Calculated properties

interstitial H near the interface of amorphous Al2O3 on amorphous InGaZnO4, 4.7 Å into the amorphous InGaZnO4 from interface 1, bonded to 1 O at charge +1, bonded to 1 In + 1 Zn at charge -1
functional: HSE06
remark: one site in one model; one charge is only metastable; the glass itself may hold the carrier; includes a wider rearrangement of the stack; not converged with the cell's size; its depth differs with its charge; this method missed its lab check
transition level above valence band of amorphous InGaZnO4 (+1/-1): 3.48 eV
transition level below conduction band of amorphous InGaZnO4 (+1/-1): -0.86 eV
transition level above valence band of amorphous Al2O3 (+1/-1): 3.05 eV
transition level below conduction band of amorphous Al2O3 (+1/-1): 2.39 eV

V_O–NH complex near the a-SiO2/a-InGaZnO4 interface (model 2), 1.7 Å into the a-SiO2 from interface 1
functional: TASK
remark: one site in one model; one charge is only metastable; the same calculation in HSE06 missed its lab check
transition level above valence band of amorphous InGaZnO4 (+2/+1): -0.16 eV
transition level above valence band of amorphous InGaZnO4 (+2/0): -0.33 eV
transition level above valence band of amorphous InGaZnO4 (+1/0): -0.49 eV